DFT results

- Sc3Cu2Zn in P-3m1: r2SCAN mean Bader basin volume (Sc) 11.8 Å³, mean Bader basin volume (Cu) 23.0 Å³, mean Bader basin volume (Zn) 23.3 Å³
- Y3Zn4Ge4 in Immm: r2SCAN mean Bader basin volume (Y) 16.6 Å³, mean Bader basin volume (Zn) 16.9 Å³, mean Bader basin volume (Ge) 23.5 Å³
- La2CuRhO6 in P21/m: r²SCAN+U mean Bader basin volume (La) 17.5 Å³, mean Bader basin volume (Cu) 8.5 Å³, mean Bader basin volume (Rh) 10.9 Å³, mean Bader basin volume (O) 11.6 Å³
- Li4CoF6 in Cmcm: r²SCAN+U mean Bader basin volume (Li) 2.8 Å³, mean Bader basin volume (Co) 9.0 Å³, mean Bader basin volume (F) 12.7 Å³
- ZnIn4Ga in I422: r2SCAN mean Bader basin volume (Zn) 17.9 Å³, mean Bader basin volume (In) 25.0 Å³, mean Bader basin volume (Ga) 20.0 Å³
- K5Se3 in I4/m: r²SCAN+rVV10 mean Bader basin volume (K) 22.1 Å³, mean Bader basin volume (Se) 45.1 Å³
- La2CoNiC in P4/mmm: r2SCAN mean Bader basin volume (La) 22.3 Å³, mean Bader basin volume (Co) 17.2 Å³, mean Bader basin volume (Ni) 25.2 Å³, mean Bader basin volume (C) 12.9 Å³
- Fe2RhPt in P4/mmm: r2SCAN mean Bader basin volume (Fe) 10.0 Å³, mean Bader basin volume (Rh) 15.8 Å³, mean Bader basin volume (Pt) 18.3 Å³
- Y5Os4Si14 in P2_1/c: r2SCAN mean Bader basin volume (Y) 14.7 Å³, mean Bader basin volume (Os) 22.0 Å³, mean Bader basin volume (Si) 17.3 Å³
- C9H12N2O7S in P-1: r²SCAN+rVV10 mean Bader basin volume (C) 8.8 Å³, mean Bader basin volume (H) 3.8 Å³, mean Bader basin volume (O) 17.3 Å³, mean Bader basin volume (N) 14.8 Å³, mean Bader basin volume (S) 5.2 Å³
- Hf4VIn3 in P4/mmm: r2SCAN mean Bader basin volume (Hf) 18.9 Å³, mean Bader basin volume (V) 16.5 Å³, mean Bader basin volume (In) 24.8 Å³
- NbRhTe4 in Pmn2_1: r²SCAN+rVV10 mean Bader basin volume (Rh) 17.1 Å³, mean Bader basin volume (Nb) 14.9 Å³, mean Bader basin volume (Te) 31.6 Å³
- ZnGeAs2 in P-4m2: r2SCAN mean Bader basin volume (Zn) 15.6 Å³, mean Bader basin volume (Ge) 19.7 Å³, mean Bader basin volume (As) 27.4 Å³
- Pd2Zn3In in P6/mmm: r2SCAN mean Bader basin volume (Pd) 17.7 Å³, mean Bader basin volume (Zn) 13.7 Å³, mean Bader basin volume (In) 20.4 Å³
- LaMg4In2 in P4_2/mnm: r2SCAN mean Bader basin volume (La) 27.3 Å³, mean Bader basin volume (Mg) 11.3 Å³, mean Bader basin volume (In) 52.6 Å³
- Y3CuAl5 in P-62m: r2SCAN mean Bader basin volume (Y) 16.6 Å³, mean Bader basin volume (Cu) 22.8 Å³, mean Bader basin volume (Al) 22.0 Å³
- LaIr2GaP in P4/nmm: r2SCAN mean Bader basin volume (La) 19.1 Å³, mean Bader basin volume (Ir) 20.5 Å³, mean Bader basin volume (Ga) 13.9 Å³, mean Bader basin volume (P) 14.2 Å³
- C12H8CuN4O2 in P-1: r²SCAN+rVV10 mean Bader basin volume (Cu) 10.4 Å³, mean Bader basin volume (C) 9.4 Å³, mean Bader basin volume (O) 19.0 Å³, mean Bader basin volume (N) 15.2 Å³, mean Bader basin volume (H) 6.0 Å³
- C9H10N2 in P2_1: r²SCAN+rVV10 mean Bader basin volume (C) 10.7 Å³, mean Bader basin volume (H) 6.0 Å³, mean Bader basin volume (N) 14.7 Å³
- Li4RhOsO6 in C2: r2SCAN mean Bader basin volume (Li) 2.9 Å³, mean Bader basin volume (Rh) 11.5 Å³, mean Bader basin volume (Os) 10.6 Å³, mean Bader basin volume (O) 12.4 Å³
- Tl2CaInBr5 in Cmc2_1: r²SCAN+rVV10 mean Bader basin volume (Tl) 32.9 Å³, mean Bader basin volume (Ca) 13.7 Å³, mean Bader basin volume (In) 33.4 Å³, mean Bader basin volume (Br) 39.0 Å³
- NaPd2S3 in P-3m1: r2SCAN mean Bader basin volume (Na) 10.5 Å³, mean Bader basin volume (Pd) 18.3 Å³, mean Bader basin volume (S) 25.1 Å³
- FrHS2O6F2 in C2/c: r2SCAN mean Bader basin volume (Fr) 41.1 Å³, mean Bader basin volume (H) 1.1 Å³, mean Bader basin volume (S) 3.8 Å³, mean Bader basin volume (O) 18.8 Å³, mean Bader basin volume (F) 16.5 Å³
- GeS2 in Ibam: r²SCAN+rVV10 mean Bader basin volume (Ge) 12.8 Å³, mean Bader basin volume (S) 32.2 Å³
- Ba2Pd3P in Pmm2: r2SCAN mean Bader basin volume (Ba) 26.4 Å³, mean Bader basin volume (Pd) 25.2 Å³, mean Bader basin volume (P) 23.4 Å³
- Fr4ZnBi2 in C222_1: r²SCAN+rVV10 mean Bader basin volume (Fr) 49.5 Å³, mean Bader basin volume (Zn) 32.3 Å³, mean Bader basin volume (Bi) 62.7 Å³
- Cs3AgF7 in P4/mbm: r2SCAN mean Bader basin volume (Cs) 34.6 Å³, mean Bader basin volume (Ag) 10.9 Å³, mean Bader basin volume (F) 15.9 Å³
- Ca4Nb2O9 in P-1: r2SCAN mean Bader basin volume (Ca) 11.6 Å³, mean Bader basin volume (Nb) 9.1 Å³, mean Bader basin volume (O) 14.2 Å³
- jimboite (Mn3(BO3)2): r²SCAN+U mean Bader basin volume (Mn) 10.4 Å³, mean Bader basin volume (B) 1.4 Å³, mean Bader basin volume (O) 13.6 Å³
- RuRhSn4 in I4/mcm: r2SCAN mean Bader basin volume (Ru) 18.2 Å³, mean Bader basin volume (Rh) 19.3 Å³, mean Bader basin volume (Sn) 20.4 Å³
- Co7Rh3 in C2/m: r2SCAN mean Bader basin volume (Co) 10.7 Å³, mean Bader basin volume (Rh) 15.2 Å³
- ZnSiN2 in I-42d: r2SCAN mean Bader basin volume (Zn) 10.1 Å³, mean Bader basin volume (Si) 3.2 Å³, mean Bader basin volume (N) 13.8 Å³